Calculated properties

compound & symmetry & case & functional & remark & result & measured \\
\hline
Ga5Al3Se8 & P3m1 & +1% biaxial strain in the (0001) plane & PET-OMat-S+D3(BJ) (machine-learned potential) & - & volume 24.8 Å³/atom & - \\
6H-SiC & P63mc & started as P63mc (form 1) & DFT (PBE) & - & energy of formation -0.27 eV/atom & formation enthalpy = -65.2 kJ/mol, or -0.338 eV/atom (6H, 298 K) \\
CdSiMoO6 & #149 & - & TPSS & doubtful: it includes the strain energy of another functional's geometry & energy of formation -1.97 eV/atom & - \\
orthorhombic Ba2LaCu3O7 & - & uniaxially strained by +3% along [001], zero transverse strain & PBE+D3(BJ) & doubtful & density of states within about 0.4 eV of the Fermi level 0.352 states/eV per atom & - \\
In6Sn & C2/m & +0.75% biaxial strain in the (001) plane & MACE-MPA-0 (machine-learned potential) & doubtful: it relaxed to a cell whose proportions differ from the given one's by over 8% & energy relative to the unstrained cell 0.217 meV/atom; mean in-plane stress, positive in tension 0.178 GPa & - \\
Lu2GaAlO6 & #146 & - & DFT (PBEsol) & - & theoretical smallest direct gap 4.564 eV & - \\
Ga8As7P & P3m1 & -2.4% biaxial strain in the (0001) plane & DFT (PBEsol) & - & lowest optical phonon at the zone centre (negative if imaginary) 30.07 cm⁻¹ & - \\
PdAuSn8 & C222 & - & DFT (PBEsol) & doubtful: the k-mesh, or the interpolation on it, may be too coarse & lattice constant a 6.463 Å; lattice constant b 11.51 Å; lattice constant c 6.499 Å & - \\